DFT results

r2SCAN+rVV10 predicts that Ca2PbS3 (calcium lead sulfide) (P-3m1) (remark: or more) has an electron effective mass in the heaviest direction of 50 m₀.

r2SCAN predicts that Br1 Ge2 I1 Si2 (P2/m) (remark: or more) has an electron effective mass in the heaviest direction of 50 m₀.

r2SCAN predicts that Sr2Y3N3H4 (I4/mmm) (remark: or more) has an electron effective mass in the heaviest direction of 50 m₀ and a hole effective mass in the heaviest direction of 50 m₀.